Relaxed structures from a DFT study of randomly placed interstitial O atoms in CoSi (P213); 12.0 per 100 lattice sites, begun with parallel moments

They can include metastable forms, forms that only their symmetry keeps from distorting, and reference structures, such as a clean host or a free molecule. Many lattices were held, and may come from another functional. Learned potentials proposed many of the starting structures, and made any amorphous part.

A periodic cell (96 Co, 23 O and 96 Si atoms, net moment 2.9 μB), relaxed in PBEsol with the lattice free:
215
Lattice="4.6639 -9.1969 4.5375 13.6845 4.4269 -0.036 -0.0861 4.5777 13.6573" pbc="T T T"
Co 5.16 0.72 0.494
Si 10.845 3.009 0.803
Si 2.954 0.839 1.37
Si 7.229 0.994 1.379
Co 3.61 -1.345 1.468
O 9.803 1.745 1.499
Co 8.277 3.008 1.487
Si 12.309 0.545 1.778
Co 12.921 2.766 1.783
Co 1.538 -0.357 2.704
Co 5.943 -0.448 2.69
Si 5.223 -3.339 2.774
Si 9.913 -3.105 3.042
Co 11.055 -0.947 3.026
Si 14.4 1.067 2.993
Si 5.117 1.597 2.956
Co 15.368 -1.027 3.122
Si 10.292 1.314 3.118
Co 10.745 3.723 3.159
Si 8.021 -0.841 3.285
Co 3.215 -3.257 3.541
Co 12.338 -3.17 3.507
Co 7.281 -3.095 3.459
Si 8.451 -5.203 3.586
O 1.638 -2.014 3.637
Si 4.012 -5.435 3.716
Si 3.768 -0.6 3.662
O 8.85 0.591 3.693
Si 13.168 -1.04 3.839
Co 7.227 1.639 3.794
Co 16.854 -3.197 3.852
Co 2.907 1.599 3.889
Si 8.348 3.631 3.906
Si 12.985 3.66 3.893
Co 12.291 1.406 3.991
Si 5.88 -1.555 4.814
O 7.723 -1.597 4.801
Co 5.412 -8.12 5.123
Si 10.744 -6.15 5.122
Co 5.259 -3.871 5.085
Si 6.211 -6.064 5.187
Si 10.581 -1.563 5.203
Co 14.423 0.287 5.163
Co 5.165 0.592 5.169
Co 0.712 0.665 5.191
Si 6.053 2.801 5.237
Si 10.449 2.835 5.18
O 8.518 -4.546 5.3
Co 10.23 -3.869 5.293
O 11.859 -2.846 5.336
Si 15.399 -1.815 5.271
Si 1.729 -1.543 5.304
Co 14.653 -4.065 5.451
Co 10.208 0.612 5.529
Si 3.057 -3.839 5.82
Si 16.941 -4.223 5.931
Co 3.87 -1.626 5.95
Co 4.013 -6.012 5.975
Si 7.188 -3.739 6.022
Si 2.973 0.657 6.019
Si 12.36 0.332 6.079
Co 3.847 2.831 6.052
Co 13.437 2.809 6.065
Co 8.549 -6.312 6.165
Si 7.41 0.717 6.175
Co 8.367 2.76 6.168
O 11.638 3.391 6.316
Si 12.14 5.104 6.322
Si 12.475 -4.081 6.408
Co 13.331 -1.754 6.427
Co 8.676 -1.375 6.41
O 17.433 -3.099 7.172
Co 6.232 3.834 7.224
Co 15.521 -0.545 7.272
Co 10.897 -5.44 7.38
Si 10.251 -3.092 7.42
Si 5.123 -2.929 7.435
O 12.892 1.429 7.354
Si 0.798 1.476 7.439
Si 5.495 -7.485 7.451
Co 6.173 -5.294 7.458
Co 1.733 -0.708 7.499
Co 6.087 -0.659 7.512
Si 5.123 1.44 7.461
Si 10.061 1.412 7.523
Si 14.665 1.435 7.481
Co 10.921 -0.936 7.586
Si 14.46 -3.402 7.701
Co 10.415 3.678 7.756
Co 7.273 -2.832 7.931
Si 3.948 -5.105 8.243
O 8.869 -3.741 8.2
Si 8.473 -5.502 8.284
O 15.438 -2.089 8.324
Si 3.895 -0.795 8.338
Si 8.183 3.719 8.339
Si 13.197 3.859 8.294
Co 2.93 1.473 8.361
Co 7.124 1.721 8.443
Co 12.08 5.966 8.388
Co 12.279 -3.142 8.489
Co 3.023 -2.934 8.514
Si 8.401 -0.804 8.48
Si 3.534 3.639 8.54
Si 13.044 -0.926 8.554
O 8.827 0.873 8.574
O 5.2 3.921 8.82
Co 16.671 -3.487 8.859
Co 11.847 1.157 8.898
Co 9.526 4.943 9.6
Si 6.119 -6.24 9.698
Co 9.957 -4.331 9.699
Co 5.213 -4.09 9.723
O 6.96 -3.177 9.786
Si 6.281 -1.452 9.79
Si 10.875 -1.191 9.848
Co 5.132 0.626 9.788
Si 15.284 2.754 9.821
Co 14.475 5.013 9.779
Co 14.292 -4.175 9.885
Co 14.448 0.451 9.877
Si 10.58 2.891 9.908
Si 5.915 2.827 10
Si 15.322 -1.901 10.07
Si 1.556 2.606 10.183
Co 12.968 2.907 10.213
Co 9.791 0.792 10.295
O 9.838 -2.54 10.358
Si 3.008 0.427 10.522
Si 12.032 5.038 10.488
Si 12.199 -3.972 10.645
Co 4.124 -1.859 10.556
Si 16.773 0.427 10.615
Si 7.291 5.297 10.55
O 9.698 6.519 10.555
Co 17.643 -1.828 10.7
Co 8.171 2.99 10.732
Co 13.116 -1.777 10.769
Co 8.388 -1.209 10.752
Si 7.419 0.824 10.761
Co 3.713 2.681 10.833
Co 12.813 7.246 10.792
Si 7.932 -4.172 10.876
Si 12.362 0.561 10.942
Co 6.334 -5.411 11.811
Co 1.819 4.084 11.796
Co 10.388 4.062 11.885
Si 5.395 -3.192 11.996
Co 6.208 -0.758 12.008
Co 14.724 3.551 12.035
Co 5.983 3.91 12.035
Si 14.404 -3.247 12.116
Si 9.889 -2.799 12.121
Co 15.345 -0.992 12.146
Si 14.676 1.189 12.083
Si 5.232 1.468 12.093
O 12.958 2.937 12.131
Si 14.1 5.828 12.052
Co 10.795 -0.581 12.161
O 2.776 -0.038 12.225
Si 9.886 1.742 12.287
Si 9.655 6.235 12.303
Si 8.24 4.17 12.653
Co 7.66 -3.08 12.825
Si 4.058 -1.152 12.774
Co 7.314 6.357 12.765
Co 12.021 -3.019 12.91
Si 17.553 -1.053 12.91
Si 8.403 -0.678 12.92
Co 16.853 1.153 12.937
Si 3.756 3.89 12.856
Co 11.861 6.168 12.947
Si 12.747 8.266 12.86
Si 13.025 -0.904 12.984
Co 7.419 1.655 12.982
Co 12.224 1.347 13.119
Co 2.706 1.732 13.067
O 0.723 3.936 13.322
Si 12.319 3.992 13.29
O 5.523 -5.493 13.534
Co 5.166 0.349 14.067
Si 14.909 2.682 14.064
Si 6.275 -1.661 14.24
Si 6.233 3.193 14.235
Co 14.121 5.211 14.244
Co 5.39 -3.753 14.345
Co 14.463 0.449 14.337
Co 9.795 0.569 14.258
Co 10.352 4.706 14.293
Co 9.808 -3.608 14.366
Si 15.502 -1.576 14.375
Si 10.692 -1.533 14.355
O 8.389 4.379 14.408
Si 1.328 2.874 14.534
Si 10.815 2.569 14.616
O 5.099 2.085 14.911
Si 7.546 0.587 15.022
Si 2.839 0.754 15.048
O 16.14 3.474 14.984
Si 7.661 -3.778 15.077
Co 4.101 -1.866 15.118
Co 8.452 -1.586 15.15
Co 12.777 -1.615 15.206
Si 16.835 0.449 15.213
Si 12.196 0.514 15.172
Co 8.55 2.608 15.226
Co 13.071 2.82 15.265
Co 6.195 -0.753 16.422
Si 5.438 -2.944 16.554
Si 9.791 -2.949 16.57
Co 10.645 -0.668 16.599
Co 15.287 -0.73 16.737
Si 14.499 1.372 16.667
Co 7.569 -2.794 17.459
Si 13.003 -0.754 17.469

A periodic cell (96 Co, 23 O and 96 Si atoms, net moment 1.4 μB), relaxed in PBEsol with the lattice free:
215
Lattice="-0.2412 -8.903 -9.2312 0.1131 -8.9885 9.3151 -13.8249 -4.5683 -0.2454" pbc="T T T"
Si -3.274 -10.568 -8.594
Si -7.586 -10.447 -8.304
Co -1.072 -10.38 -7.937
Si -1.816 -8.117 -7.789
Co -5.396 -10.537 -7.72
Si -10.745 -12.619 -7.48
Co -9.636 -10.705 -7.303
O -13.677 -14.756 -6.598
Co -3.113 -9.578 -6.483
Si -13.275 -11.914 -6.411
Si -4.105 -11.922 -6.355
Co -7.696 -14.159 -6.346
Co -7.545 -9.559 -6.271
Si -4 -7.504 -6.288
Co -12.04 -13.854 -6.173
Si -8.466 -12.065 -6.226
Si -5.383 -9.592 -5.59
Si -5.509 -14.214 -5.545
Co -6.375 -11.946 -5.456
Co -1.958 -11.926 -5.472
Co -11.169 -16.305 -5.418
Si -9.973 -14.157 -5.381
Si -9.976 -9.726 -5.415
Co -1.786 -7.325 -5.44
Co -10.835 -11.824 -5.29
Si -1.09 -9.524 -5.32
Co -6.549 -7.429 -5.276
Co -13.44 -17.428 -4.402
Co -4.171 -12.898 -4.285
Si -12.513 -10.585 -4.294
Si -3.237 -10.405 -4.338
Co -13.085 -8.185 -4.253
Si -7.735 -15.079 -4.191
Co -13.339 -12.771 -4.188
Si -7.768 -10.518 -4.203
Co -8.496 -12.85 -4.08
Co -8.782 -8.292 -4.081
Co -4.102 -8.14 -4.11
Si -12.242 -14.764 -4
Si -3.258 -14.967 -3.894
Si -3.157 -5.982 -3.88
Co -5.226 -10.719 -3.693
Co -10.057 -15.111 -3.376
Si -6.368 -13.029 -3.393
Si -10.999 -17.225 -3.282
O -13.44 -15.88 -3.264
Si -1.956 -12.743 -3.316
Co -1.329 -10.439 -3.293
Si -10.652 -12.757 -3.217
Si -10.858 -8.281 -3.189
Co -0.813 -6.111 -3.212
Co -5.478 -15.059 -3.078
O -11.399 -9.935 -3.088
Si -1.811 -8.16 -3.149
Si -6.609 -8.049 -3.142
Co -0.938 -14.882 -3.023
Co -9.631 -10.718 -3.034
O -6.689 -9.771 -3.016
Co -5.584 -6.058 -3.027
Si -1.165 -3.695 -2.977
Co -9.859 -6.16 -2.837
Si -6.137 -17.164 -2.703
O -7.902 -17.128 -2.627
O -5.827 -11.899 -2.18
Co -3.591 -9.675 -2.156
Si -4.124 -11.975 -2.107
Si -12.818 -7.454 -1.98
Co -12.391 -18.613 -1.94
Co -11.976 -13.898 -1.886
Si -13.161 -11.911 -1.887
Si -4.389 -7.608 -1.808
O -8.938 -14.974 -1.75
Co -3.208 -14.031 -1.707
Co -3.522 -5.207 -1.708
Co -7.74 -5.076 -1.711
Si -4.3 -3.153 -1.67
Co -7.96 -18.81 -1.648
Si -13.104 -16.304 -1.615
Si -8.638 -7.591 -1.614
Si -4.01 -16.216 -1.519
Si -8.447 -11.984 -1.547
O -1.638 -4.507 -1.493
Co -7.342 -14.009 -1.411
Co -12.163 -9.796 -1.337
Co -7.735 -9.706 -1.345
Si -8.735 -16.587 -1.177
O -13.62 -14.718 -1.163
Si -1.397 -9.576 -1.173
Si -10.272 -18.556 -1.14
Co -2.348 -11.586 -1.121
O -2.961 -2.189 -1.062
Co -10.638 -11.941 -1.043
Si -10.038 -4.926 -0.997
Si -0.901 -14.116 -0.911
Co -11.114 -16.353 -0.8
Si -5.474 -9.674 -0.817
Co -10.81 -7.692 -0.835
Co -6.478 -7.375 -0.845
Si -5.515 -18.537 -0.691
Co -1.821 -16.161 -0.71
Si -10.107 -14.199 -0.663
O -0.71 -12.417 -0.718
Si -5.566 -5.248 -0.726
Co -6.227 -2.96 -0.655
Co -1.031 -2.766 -0.749
Si -5.277 -14.108 -0.648
Si -9.902 -9.789 -0.613
Co -1.307 -7.448 -0.568
O -3.18 -6.935 -0.622
Co -6.122 -16.287 -0.519
Si -0.429 -5.377 -0.49
O -8.243 -20.245 -0.391
Co -6.441 -11.867 -0.399
Si -12.599 -6.028 -0.009
Co -3.158 -9.057 0.117
Co -13.493 -21.726 0.216
O -10.846 -5.905 0.205
Si -12.659 -19.47 0.307
O -11.754 -12.094 0.51
O -11.657 -20.877 0.59
O -9.987 -18.499 0.616
Co -13.069 -8.244 0.575
Co -3.981 -17.214 0.713
Si -3.005 -14.836 0.718
Co -13.32 -13.057 0.707
Co -8.625 -12.907 0.663
Si -12.114 -10.401 0.741
Co -8.555 -8.325 0.691
Si -7.675 -6.1 0.656
Co -8.461 -4.017 0.675
Co -4.062 -3.923 0.703
Co -13.068 -17.33 0.76
Co -8.23 -17.297 0.822
Si -12.295 -15.091 0.755
Si -7.613 -15.033 0.78
Co -3.897 -12.758 0.834
Si -7.75 -10.544 0.825
O -5.07 -9.342 0.823
Si -3.092 -5.876 0.784
Si -2.561 -10.915 1.025
Si -10.93 -17.27 1.403
Co -9.918 -15.136 1.502
Co -5.344 -14.995 1.459
Si -6.268 -8.196 1.474
Co -5.368 -6.093 1.516
Si -6.138 -3.865 1.533
Si -1.581 -3.726 1.482
Si -6.313 -12.956 1.59
Si -10.632 -12.756 1.65
Si -10.786 -8.231 1.552
Co -0.795 -6.034 1.649
Si -6.115 -17.173 1.652
Co -0.769 -14.974 1.657
Co -9.795 -10.522 1.712
Co -5.635 -10.908 1.772
Si -1.421 -8.257 1.799
Co -9.719 -6.109 1.771
Si -1.336 -12.732 1.933
O -3.152 -8.319 1.873
Co -0.56 -10.553 2.043
Co -12.209 -14.041 2.793
Co -12.169 -9.734 2.815
Si -13.111 -7.574 2.782
Co -12.264 -18.742 2.903
Si -12.958 -16.443 2.945
Si -13.135 -11.918 2.892
Si -8.422 -7.509 2.93
Co -2.956 -5.222 2.94
Si -8.512 -16.483 2.989
Co -7.711 -14.222 2.982
Si -8.475 -11.917 2.997
Co -7.523 -9.632 2.971
O -4.393 -14.833 3.1
Co -2.755 -13.905 3.128
Si -4.14 -12.133 3.13
O -4.339 -10.391 3.138
Si -3.821 -7.348 3.169
Co -2.625 -9.604 3.363
Co -10.76 -16.722 3.553
Si -9.922 -14.075 3.61
Co -6.061 -7.494 3.684
Co -10.847 -11.924 3.778
Si -9.999 -9.699 3.766
Si -0.77 -5.19 3.829
Co -6.412 -12.072 3.941
Si -0.66 -14.121 4.016
Si -5.687 -14.256 4.145
Co -1.354 -11.812 4.069
Si -0.572 -9.587 4.082
Co -1.549 -7.321 4.07
Si -5.569 -9.692 4.182
O -10.611 -15.151 4.778
Co -8.671 -8.374 4.965
Si -12.318 -14.94 5.053
Co -13.112 -12.747 5.078
Si -12.251 -10.545 5.105
Co -8.595 -12.853 5.179
Si -7.689 -10.591 5.26
Co -3.934 -8.285 5.291
Si -7.784 -15.017 5.365
Co -4.247 -12.961 5.383
Si -2.847 -10.319 5.505
O -2.555 -12.066 5.721
Si -10.819 -12.734 5.918
Co -9.92 -10.562 5.96
Si -6.354 -12.728 6.246
Si -1.505 -8.143 6.209
Co -5.367 -10.539 6.332
Co -0.49 -10.347 6.311
Co -12.2 -14.032 7.192
Si -8.728 -12.038 7.347
Si -13.129 -11.906 7.294
Co -2.892 -9.373 7.51
Co -10.871 -11.854 7.954
Si -0.738 -9.466 8.406
